Calculated properties

harmonic transition-state theory on RPBE//rev-vdW-DF2 predicts that the step from cyclo[C(CH)CHCHCHCH]* and O* (initial state) to cyclo[C(C)CHCHCHCH]* and OH* (final state) on the Rh(111) facet has a log10 of the forward reaction rate per site in s⁻¹ at unit coverages and 200 °C of -0.6, a log10 of the forward reaction rate per site in s⁻¹ at unit coverages and 300 °C of 1.8, a log10 of the forward reaction rate per site in s⁻¹ at unit coverages and 400 °C of 3.5 and a log10 k$_{b}$ (s⁻¹ per site, unit coverages) at 300 °C of 4.5. harmonic transition-state theory on r2SCAN+rVV10//rev-vdW-DF2 gives COH(ads) → OH(ads) + C(ads) on mixed-terminated (Al/Rh) RhAl(110) (remark: the same calculation in rev-vdW-DF2 missed its lab check on barriers) a log10 k$_{fwd}$ (s⁻¹) at 200 °C of 1.7, a log10 k$_{fwd}$ (s⁻¹) at 300 °C of 3.7, a log10 k$_{fwd}$ (s⁻¹) at 400 °C of 5.0 and a log10 k$_{b}$ (s⁻¹ per site, unit coverages) at 300 °C of 5.4. harmonic transition-state theory on optB88-vdW//rev-vdW-DF2 gives protonation of adsorbed acac by HCOOH* to form Hacac* and HCOO* on Ir(211) (Hacac: acetylacetone (enol), acac: acetylacetonate) (remark: the same calculation in rev-vdW-DF2 missed its lab check on barriers; the saddle is mainly another motion than the bond's breaking) a log10 of the forward reaction rate per site in s⁻¹ at unit coverages and 200 °C of 8.6, a log10 of the forward reaction rate per site in s⁻¹ at unit coverages and 300 °C of 9.2, a log10 of the forward reaction rate per site in s⁻¹ at unit coverages and 400 °C of 9.6 and a log10 k$_{b}$ (s⁻¹ per site, unit coverages) at 300 °C of 5.2. harmonic transition-state theory on rev-vdW-DF2 predicts that O–P bond cleavage in adsorbed PO on Ru(10$\bar{1}$5), leaving O* and P* (remark: this method missed its lab check on barriers) has a log10 k$_{fwd}$ (s⁻¹) at 200 °C of 7.6, a log10 k$_{fwd}$ (s⁻¹) at 300 °C of 8.5, a log10 k$_{fwd}$ (s⁻¹) at 400 °C of 9.2 and a log10 k$_{b}$ (s⁻¹ per site, unit coverages) at 300 °C of 0.0. harmonic transition-state theory on r2SCAN+rVV10//rev-vdW-DF2 predicts that the surface reaction AlH$_{2}$(N(CH$_{3}$)$_{2}$)(ads) → AlH$_{2}$(ads) + N(CH$_{3}$)$_{2}$(ads) on Al$_{3}$Ta(110) with Al termination (remark: the same calculation in rev-vdW-DF2 missed its lab check on barriers) has a log10 k$_{fwd}$ (s⁻¹) at 200 °C of 2.2, a log10 k$_{fwd}$ (s⁻¹) at 300 °C of 4.2, a log10 k$_{fwd}$ (s⁻¹) at 400 °C of 5.6, a log10 k$_{b}$ (s⁻¹ per site, unit coverages) at 300 °C of 9.1 and a log10 γ at 300 °C, γ = reaction probability per gas-surface collision of 0.0. harmonic transition-state theory on r2SCAN+rVV10//rev-vdW-DF2 gives the elementary step ScBr3* + AlCl2* → AlBrCl2* + ScBr2* on Al/Sc-terminated Al3Sc(111) (remark: the same calculation in rev-vdW-DF2 missed its lab check on barriers; the barrier may be too low, as DFT didn't follow the whole path) a log10 of the forward reaction rate per site in s⁻¹ at unit coverages and 200 °C of 3.5, a log10 of the forward reaction rate per site in s⁻¹ at unit coverages and 300 °C of 5.2, a log10 of the forward reaction rate per site in s⁻¹ at unit coverages and 400 °C of 6.5 and a log10 k$_{b}$ (s⁻¹ per site, unit coverages) at 300 °C of 13.1. harmonic transition-state theory on rev-vdW-DF2 predicts that AlClF$_{2}$(ads) → AlF$_{2}$(ads) + Cl(ads) on Al-terminated Al$_{3}$Ti(110) (remark: this method missed its lab check on barriers) has a log10 k$_{fwd}$ (s⁻¹) at 200 °C of 8.4, a log10 k$_{fwd}$ (s⁻¹) at 300 °C of 9.2, a log10 k$_{fwd}$ (s⁻¹) at 400 °C of 9.7, a log10 k$_{b}$ (s⁻¹ per site, unit coverages) at 300 °C of 12.2 and a log10 γ at 300 °C, γ = reaction probability per gas-surface collision of 0.0. harmonic transition-state theory on rev-vdW-DF2 predicts that the surface reaction MoO$_{2}$Br$_{2}$(ads) + H(ads) → MoO$_{2}$Br(ads) + HBr(ads) on Mo(111) (remark: this method missed its lab check on barriers; probably too high; no saddle, and the path may rise further) has a log10 of the forward reaction rate per site in s⁻¹ at unit coverages and 200 °C of -9.3, a log10 of the forward reaction rate per site in s⁻¹ at unit coverages and 300 °C of -5.0, a log10 of the forward reaction rate per site in s⁻¹ at unit coverages and 400 °C of -2.1 and a log10 k$_{b}$ (s⁻¹ per site, unit coverages) at 300 °C of 11.0. harmonic transition-state theory on optB88-vdW//rev-vdW-DF2 predicts that the dissociation step *CHCC → *CH + *C2 on the (110) facet of CoSi$_{2}$ terminated by both Co and Si (remark: the same calculation in rev-vdW-DF2 missed its lab check on barriers) has a log10 k$_{fwd}$ (s⁻¹) at 200 °C of -3.5, a log10 k$_{fwd}$ (s⁻¹) at 300 °C of -0.6, a log10 k$_{fwd}$ (s⁻¹) at 400 °C of 1.4 and a log10 k$_{b}$ (s⁻¹ per site, unit coverages) at 300 °C of 3.3. harmonic transition-state theory on rev-vdW-DF2 predicts that the bond scission of adsorbed SiH$_{3}$CH$_{3}$ that gives SiH$_{2}$CH$_{3}$* and H* on copper (111) (remark: this method missed its lab check on barriers) has a log10 k$_{fwd}$ (s⁻¹) at 200 °C of 12.6, a log10 k$_{fwd}$ (s⁻¹) at 300 °C of 12.7, a log10 k$_{fwd}$ (s⁻¹) at 400 °C of 12.7, a log10 k$_{b}$ (s⁻¹ per site, unit coverages) at 300 °C of 9.3 and a log10 γ at 300 °C, γ = reaction probability per gas-surface collision of -0.2. harmonic transition-state theory on RPBE//rev-vdW-DF2 gives CH$_{3}$CH(ads) → CH$_{3}$C(ads) + H(ads) on Al-terminated RuAl(100) a log10 k$_{fwd}$ (s⁻¹) at 200 °C of -3.9, a log10 k$_{fwd}$ (s⁻¹) at 300 °C of -0.9, a log10 k$_{fwd}$ (s⁻¹) at 400 °C of 1.1 and a log10 k$_{b}$ (s⁻¹ per site, unit coverages) at 300 °C of 5.6. harmonic transition-state theory on r2SCAN+rVV10//rev-vdW-DF2 predicts that the reaction AlH(CH3)Cl* → AlH(CH3)* + Cl* on Al/Co-terminated CoAl(110) (remark: the same calculation in rev-vdW-DF2 missed its lab check on barriers; the slab's lower magnetic state isn't used) has a log10 k$_{fwd}$ (s⁻¹) at 200 °C of 12.6, a log10 k$_{fwd}$ (s⁻¹) at 300 °C of 12.6, a log10 k$_{fwd}$ (s⁻¹) at 400 °C of 12.6, a log10 k$_{b}$ (s⁻¹ per site, unit coverages) at 300 °C of 8.1 and a log10 γ at 300 °C, γ = reaction probability per gas-surface collision of 0.0.